First-principles data

Crystal  Symmetry  System  Theory  IP [eV]
BC2PSi2  Cmc21  (310) surface plane  r²SCAN  5.2
orthorhombic InLiSe2  -  (010) surface plane  r2SCAN+rVV10  6.2
Sc4N3H3  P-3m1  (0001) surface  r²SCAN  5.6
CuLa2O12Se4  P21/c  (100) surface plane  r2SCAN+U+rVV10  6.7